Computed values

Within PBEsol ΔSCF on r²SCAN+rVV10 geometries, a C atom (in C3H9Si; bonded to 3 H and Si; one of 3 alike) of the adsorbed product of the step SiMe3(NMe2) → SiMe3* + NMe2* on bare Al(111) (coverage 0.91 per nm²) (remark: its lab check passed, but had no case like this; the product may have lower forms) is found to have an EB(C 1s) (EF = 0, calibrated to one experimental line) of 283.97 eV. Within a collision-limit estimate on ωB97M(2)//PBE0-D3(BJ), the gas-phase reaction InMe(NH2)2 → In(NH2)2 + Me (remark: not checked against measurements) is found to have an upper bound on log10(k∞/s⁻¹) at 200 °C of -12.5, an upper bound on log10(k∞/s⁻¹) at 300 °C of -7.2 and an upper bound on log10(k∞/s⁻¹) at 400 °C of -3.5. the reaction [RuCl2(CO)3]2(g) + 13 SiH2Cl2(g) → Ru2Si3(s) + 10 SiHCl3(g) + 6 CO(g) + 8 H2(g) was studied in RPBE//rev-vdW-DF2 (remark: this method missed its lab check, putting depositions too far uphill), where its ΔEel for the reaction equals -0.60 eV, its ΔG at 200 °C with each gas at 1 bar equals -6.84 eV, its ΔG at 300 °C with each gas at 1 bar equals -7.99 eV and its ΔG at 400 °C with each gas at 1 bar equals -9.15 eV. an isolated pair of neutral Rh and La atoms (lowest electronic state found) was studied in scalar-relativistic r²SCAN, where its E(next) − E(lowest) for the electron configurations found at R = 1.3 Å equals 0.86 eV, its E(next) − E(lowest) for the electron configurations found at R = 1.4 Å equals 0.74 eV, its E(next) − E(lowest) for the electron configurations found at R = 1.5 Å equals 0.63 eV, its E(next) − E(lowest) for the electron configurations found at R = 1.6 Å equals 0.59 eV, its E(next) − E(lowest) for the electron configurations found at R = 1.8 Å equals 0.63 eV and its E(next) − E(lowest) for the electron configurations found at R = 2 Å equals 0.76 eV. wurtzite-type AlN with calcium substituted on 16.7% and hafnium on 16.7% of the cation sites ((0001) film, -2% biaxial strain, one Al32Ca8Hf8N48 SQS, single-domain) was studied in DFT (r2SCAN) (remark: not checked against measurements), where its elastic stiffness constant C11 equals 286 GPa, its elastic stiffness constant C12 equals 139 GPa, its elastic stiffness constant C13 equals 120 GPa, its elastic stiffness constant C33 equals 265 GPa and its elastic stiffness constant C44 equals 71 GPa. Within DFT-LDA, rutile TiO2 with 2 Al_Ti and 1 V_O per 8-f.u. cell (lowest arrangement found, (101) film strained 50% of the way to the lattice of MoO2, space group P1) (remark: not checked against measurements) is found to have a total-energy difference (strained minus stress-free cell) of 37.0 meV per formula unit, a ½(σ11 + σ22) in the film plane (positive when tensile) of 7.4 GPa, an in-plane strain εa imposed through the basal lattice constant (tensile > 0) of 3.45 % and an in-plane strain εc imposed through lattice constant c (tensile > 0) of -2.89 %. Pd2Tl (space group Pnma) (r2SCAN structure, axes b < a < c) was studied in LAK + Boltzmann transport with a constant mean free path (remark: the same calculation in r2SCAN missed its lab check; so anisotropic that a polycrystal's value can lie far from the mean), where its nH(295 K) from the magnitude of the mean Hall coefficient equals 7.19 ×10²² cm⁻³ and its μH(295 K) per nm of mean free path equals 0.591 cm²/Vs. Cl at the Σ5 symmetric tilt grain boundary on the (210) plane with [001] tilt axis in fcc Cu (one impurity atom per 0.86 nm²) was studied in DFT (PBEsol) (remark: only its sign in r2SCAN was checked against measurements), where its Rice-Wang change in cleavage work per impurity atom (negative when embrittling), impurity at its minimum-energy site on either cleaved surface equals -2.82 eV. Within r²SCAN+rVV10, Mo(110) with Al in a quarter of its top layer (remark: the added element's arrangement is assumed) is found to have a d-band center position of Mo in the first atomic layer, with EF as zero of -0.09 eV. gaseous Sb(SiH3)3 (name: tris(silyl)antimony) was studied in binary-encounter-Bethe (BEB) theory on Hartree-Fock orbitals with an ωB97M-V threshold (remark: not checked against measurements), where its Maxwell-averaged electron ionisation rate coefficient ⟨σv⟩ at Te = 2 eV equals 8.1e-16 m³/s, its Maxwell-averaged electron ionisation rate coefficient ⟨σv⟩ at Te = 3 eV equals 5.8e-15 m³/s, its Maxwell-averaged electron ionisation rate coefficient ⟨σv⟩ at Te = 5 eV equals 3.3e-14 m³/s and its Maxwell-averaged electron ionisation rate coefficient ⟨σv⟩ at Te = 10 eV equals 1.5e-13 m³/s. Within r²SCAN + Boltzmann transport with electron-phonon scattering, NbRh3 (space group Pm-3m) (remark: this method missed its lab check on Hall coefficients for a constant mean free path) is found to have an ordinary Hall coefficient R0 in the weak-field limit at 295 K (negative for electron-like carriers) of 3.82 ×10⁻¹⁰ m³/C and a Hall mobility limited by electron-phonon scattering at T = 295 K of 45 cm²/Vs. Within DFT (PBEsol), rock salt AlN with In on 50% of the cation sites (stress-free, one quasi-random Al24In24N48 cell) (remark: the same calculation in r2SCAN+rVV10 missed its lab check) is found to have a relative energy with respect to the wurtzite phase of 485.5 meV per formula unit. Within TASK on r²SCAN geometries, the prismatic stacking fault on (11-20) in InP (space group P63mc) (with a shift of 1/2[1-101], repeated every 29 Å) (remark: not checked against measurements; a shift away from the gap comes only from the repetition) is found to have a calculated decrease in band gap of 0.061 eV, a valence band edge shift with respect to the perfect crystal of 0.069 eV and an E_CBM − E_CBM(perfect crystal) of 0.008 eV. Within scalar-relativistic r²SCAN, a two-atom system of uncharged Ne and Si in free space (stationary Ne atom bombarded by Si at the stated lab energy, classical treatment, repulsive wall only, lowest state found) (remark: not checked against measurements) is found to have a nuclear stopping cross section per target atom at a projectile energy of 239 eV of 256 eV Å², a nuclear stopping cross section per target atom at a projectile energy of 718 eV of 444 eV Å², a nuclear stopping cross section per target atom at a projectile energy of 2392 eV of 604 eV Å² and a nuclear stopping cross section per target atom at a projectile energy of 7175 eV of 722 eV Å². Within RPBE on rescaled rev-vdW-DF2 geometries, one Sn atom filling a single Si vacancy in the top atomic layer of the Si-terminated (011) facet of IrSi (lattice parameters b < a < c) (remark: the same calculation in rev-vdW-DF2 missed its lab check on pure metals) is found to have a substitutional defect formation energy with chemical potentials from solid α-Sn and solid Si of 0.37 eV. Within r²SCAN+rVV10//rev-vdW-DF2, H* on Rh(111) with 7.9 pre-adsorbed H* per nm² (surface cell area 1.01 nm²) (remark: the same calculation in rev-vdW-DF2 missed its lab check on clean surfaces; the slab's lower magnetic state isn't used) is found to have a ΔEf (vs. H2(g)) of -0.56 eV and an adsorption energy penalty vs. the clean surface (positive = weaker binding) of 0.07 eV. Within transition-state theory on r²SCAN+rVV10, the reaction Si-N + HF → Si-F + H-N of one molecule with one Si-N bond in a-SiCN:H with 21 at.% H (modeled as Si46N32C26H28) (one reaction site picked for a low-lying product, bond length 1.79 Å, first shell of the attacked Si: 1 H and 3 N, of the leaving N: 3 Si at 89° and 120° to the bond) (remark: not checked against measurements; the glass is a bond-switching model; this glass's gap and easiest reactions may be those of defects; the highest of 2 saddles; no tunnelling or back reaction) is found to have a decadic logarithm of the rate coefficient in s⁻¹ for a molecule in the site neighbouring the bond at 400 °C of 6.6, a common logarithm of the rate per bond in s⁻¹ at sorption equilibrium with 1 bar of gas at 400 °C of 4.6, a decadic logarithm of the rate coefficient in s⁻¹ for a molecule in the site neighbouring the bond at 900 °C of 9.2 and a common logarithm of the rate per bond in s⁻¹ at sorption equilibrium with 1 bar of gas at 900 °C of 5.4. the reaction cyclo[CH2CH2CHCHCH]* → CpH* + H* on Al/Sc-terminated Al3Sc(111) was studied in harmonic transition-state theory on rev-vdW-DF2 (remark: this method missed its lab check on barriers), where its log10 of the forward rate constant in s⁻¹ at 200 °C equals 9.9, its log10 of the forward rate constant in s⁻¹ at 300 °C equals 10.4, its log10 of the forward rate constant in s⁻¹ at 400 °C equals 10.7 and its log10 of the reverse reaction rate per site in s⁻¹ at unit coverages and 300 °C equals 7.9. Within PBE0-D3(BJ)//ωB97X-D3(BJ), gaseous pyrrole is found to have a vertical ionization potential of 8.26 eV and an IP_ad of 8.04 eV. a single Ag adatom on bare θ-TaN(0001), ending in Ta was studied in r²SCAN+rVV10 (remark: this method missed its lab check on metal adatoms; the program warned about an electronic state; the slab's magnetism may be an artefact), where its adsorption energy referenced to the isolated gas-phase atom (negative if bound) equals -3.477 eV. the gas-phase dissociative electron attachment e⁻ + TaCl3(OEt) → TaCl3⁻ + OEt was studied in B2GP-PLYP-D3(BJ)//ωB97X-D3(BJ) (remark: not checked against measurements; a ground state's spin is unsure; a structure keeps a stray imaginary mode), where its thermochemical threshold Eth(0 K) equals 3.43 eV. Within r²SCAN with semicore states, an O atom (bonded to 1 In, 1 Ga and 2 Zn at 1.94 to 2.21 Å) in amorphous InGaZnO4 (defect-free, quenched sample 6) (remark: such values missed their lab check; a learned potential made the glass) is found to have a C_Q(¹⁷O) of -3.32 MHz. Within B2GP-PLYP-D3(BJ)//ωB97X-D3(BJ), the ionizing collision of an electron with a free SnH2Br2 molecule producing SnH2Br + Br⁺ + 2e (remark: not checked against measurements) is found to have a thermochemical threshold Eth(0 K) of 14.98 eV. Within DFT (r2SCAN), an In atom (with a share of the trapped electrons; neighbours O at 2.16, 2.18, 2.19, 2.23 and 2.65 Å; nearest metal In at 2.83 Å; 5.0 Å from the defect) at interstitial H (charge -1; as a hydroxyl; nearest metals Zn at 2.3 Å, In at 2.6 Å, In at 2.7 Å, In at 3.0 Å and In at 3.0 Å) in a-In–Ga–Zn–O with cation ratio In:Ga:Zn = 2:1:1 (remark: not checked against measurements; a learned potential made the glass; it may ionize in a larger cell; metals trap two of the electrons, and in HSE06 such forms are almost never as stable as charge +1; without the cell's charged background, about 0.2 eV higher per unit of positive charge; with the core hole its sign may differ) is found to have an In 1s binding energy shift without final-state effects, relative to the In average in the defect-free film of -0.15 eV and an In 1s binding energy shift in the initial-state approximation, relative to the same atom without the defect of -0.25 eV.